DFT results

crystal  symmetry  case  theory  remark  result
(010) YVSi2 surface  Pmc2_1  t_film = 5.4 Å  LDA  -  work function 3.16 eV
(010) In2AlGaP4 surface  Cm  t_film = 6.1 Å  r²SCAN  -  mean distance to the nearest neighbour 2.392 Å; distance between the film's outermost nuclei 4.544 Å; shortest distance between two atoms 2.310 Å
In3GaO6  R3  -  PBE  doubtful  mean electronic relative permittivity 5.148; long-wavelength refractive index (mean over directions) 2.269
cobalt disilicide  -  (111) thin film, ca. 12 Å thick, outermost silicon exchanged for vanadium  PBE  doubtful  density of states within about 0.2 eV of the Fermi level 0.463 states/eV per atom
Fe3NiAs2  Pmn21  -  r²SCAN  doubtful: it includes the strain energy of another functional's geometry  formation energy 0.03 eV per atom
SnSi4Ge5  Cm  V_{Si}^× (site 3 of 4), 30-atom supercell, referenced to the pure elements  PW91  doubtful: it includes the strain energy of another functional's geometry  formation energy 2.13 eV
(10-10) HfTi2N3 surface  P-3m1  t_film = 5.3 Å  PBEsol  -  work function 4.13 eV
BaTa3O6  R3m  -  RPBE  doubtful: it includes the strain energy of another functional's geometry  formation energy -1.93 eV per atom
Fe2Ni  -  (10-10) film, about 10 Å thick ({211} on the underlying cubic axes), with Mn for the outermost Fe  PBE  -  density of states within about 0.2 eV of the Fermi level 1.109 states/eV per atom; spin polarisation near the Fermi level -61.59 %; largest spin moment on one atom 3.579 μB
hafnium zirconate  Pmmn  -  PBE  -  lattice constant a 3.605 Å; lattice constant b 3.606 Å; lattice constant c 10.51 Å; density 8.113 g/cm³; mean distance to the nearest neighbour 2.072 Å; shortest distance between two atoms 2.067 Å
GaAlN2  P3m1  neutral N interstitial, 48-atom cell, from the pure elements  PBEsol  -  formation energy 4.57 eV
Hf2ZrSe6  C2/m  -  PBE+D3(BJ)  -  calculated band gap 0.17 eV
YPbPSe  P4/mmm  neutral Y interstitial, 32-atom cell  PBE  -  largest shift of a host atom 0.613 Å
MgCdSSe  Pmm2  neutral Mg-on-Cd antisite, 32-atom cell, from the pure elements  PET-OMAD-S (machine-learned potential)  -  formation energy -1.43 eV
boron monoarsenide  P6_3/mmc  2D sheet, 4-layer-thick film  rev-vdW-DF2  -  electron affinity 5.08 eV
Pd2Pt4Ge3  Amm2  (010) surface, 5.8 Å film  PBE  -  calculated band gap 0.00 eV
elemental chromium  -  (001) thin film, ca. 10 Å thick, outermost chromium exchanged for cobalt  PBE  -  density of states within about 0.2 eV of the Fermi level 0.956 states/eV per atom; spin polarisation near the Fermi level 12.78 %; largest spin moment on one atom 1.148 μB
LiF  Fm-3m  Na substituting for Li, 1 in 16  MACE-MPA-0 (machine-learned potential)  -  substitution energy 0.86 eV
L1₀-ordered AgAu  -  -  PBE  -  density 14.24 g/cm³; mean distance to the nearest neighbour 2.908 Å; mean distance from Au to its 12 nearest neighbours 2.929 Å; mean distance from Ag to its 12 nearest neighbours 2.929 Å
(110) alpha′-CoFe surface  -  t_film = 9.9 Å  PBEsol  -  mean distance to the nearest neighbour 2.388 Å; distance between the film's outermost nuclei 7.968 Å; shortest distance between two atoms 2.328 Å
ScInGe2O7  C2  -  MACE-MPA-0 (machine-learned potential)  doubtful: the cell is unstable against strain in DFT  bulk modulus 134 GPa
(001) NaCl-type rubidium bromide surface  -  t_film = 10.2 Å  HSE06  -  electron affinity 1.26 eV
HfTaSe4  P2/m  2D sheet, 1 monolayer  PBE+D3(BJ)  -  cleavage energy 0.53 J/m²
(010) CoNiGeSi surface  P2_1/m  t_film = 6.5 Å  PBEsol  -  mean distance to the nearest neighbour 2.241 Å; distance between the film's outermost nuclei 4.936 Å; shortest distance between two atoms 2.193 Å